DFT results

Re substituting for Sn in Sr2SnO4 in P42/ncm (1 in 4) was studied in TASK, where its total spin magnetic moment of the cell equals 3 μ_B and its largest atomic spin magnetic moment equals 2.627 μ_B.
Within HISS, a neutral vacancy on the Ta sublattice (v_Ta) (site 2 of 2) in Ta₂WVS₈ in No. 25 (calculated in a cell of 24 atoms) is found to have a total spin magnetic moment of the cell of 1.001 μ_B and a largest atomic spin magnetic moment of 0.410 μ_B.
Within HSE06 hybrid DFT, neutral interstitial Li (Liᵢ) in LaOH in No. 216 (calculated in a cell of 24 atoms) (remark: doubtful) is found to have a total spin magnetic moment of the cell of 1 μ_B.
A neutral Cl vacancy in Al2Te2ClBr in Cm (36-atom cell) was studied in GAM, where its total spin magnetic moment of the cell equals 0.998 μ_B and its largest atomic spin magnetic moment equals 0.207 μ_B.
A Re-on-Zr substitution (Re_Zr) (4-fold site) in Zr₃GeO₈ in No. 121 (x_Re = 8.33%) was studied in DFT (PBEsol), where its total spin magnetic moment of the cell equals 1 μ_B.
A Ge-on-N substitution (Ge_N) in Al₃NP₂ in No. 44 (1 in every 9 substituted) was studied in OFR2, where its total spin magnetic moment of the cell equals 0.919 μ_B and its largest atomic spin magnetic moment equals 0.221 μ_B.
An Au-on-Mg substitution (Au_Mg) in MgLaNO in No. 26 (1 in every 8 substituted) was studied in rMGGAC (remark: doubtful), where its total spin magnetic moment of the cell equals 0.331 μ_B and its largest atomic spin magnetic moment equals 0.115 μ_B.
Within AK13, a Hf-on-vanadium substitution (Hf_V) (site 2 of 2) in Sc₃VO₆ in No. 148 (1 in every 4 substituted) is found to have a total spin magnetic moment of the cell of 7 μ_B and a largest atomic spin magnetic moment of 2.437 μ_B.
A neutral Ge-on-Li antisite defect (Ge_Li) in LiZrCoGe in No. 216 (calculated in a cell of 32 atoms) was studied in DFT-LDA (remark: doubtful), where its total spin magnetic moment of the cell equals 0.000 μ_B and its largest atomic spin magnetic moment equals 0.000 μ_B.
Within DFT (PBEsol), Bi substituting for Ir (site 2 of 2) in FeIr3 in P4/mmm (1 in 24) (remark: doubtful) is found to have a total spin magnetic moment of the cell of 0.383 μ_B.
Within DFT (PBEsol), V substituting for Mo in wolframite-type MgMoO4 in P2/c (1 in 4) is found to have a total spin magnetic moment of the cell of 1 μ_B and a largest atomic spin magnetic moment of 0.183 μ_B.
Within PBEsol+D3, a Bi-on-Sn substitution (Bi_Sn) in Cd₂SnGeP₄ in No. 82 (1 in every 4 substituted) (remark: doubtful) is found to have a total spin magnetic moment of the cell of 0.086 μ_B and a largest atomic spin magnetic moment of 0.013 μ_B.